ordered Si0.5Ge0.375Sn0.125 (Cm) (uniaxial [010] strain of +1.6%) was studied in GFN1-xTB (tight binding), where its strain-induced change in total energy equals 1.853 meV atom⁻¹ and its applied uniaxial stress (σ > 0 for tension) equals 1.514 GPa.
ordered BaZr0.5Ti0.5O3 (Amm2) was studied in PBE, where its crystallographic density D_x equals 5.986 g cm⁻³, its average nearest-neighbor distance equals 2.203 Å, its cell length a equals 4.160 Å, its b-axis lattice constant equals 8.245 Å, its unit cell dimension c equals 8.245 Å and its mean distance d_avg of the 8 nearest atoms from the Ba site equals 2.920 Å.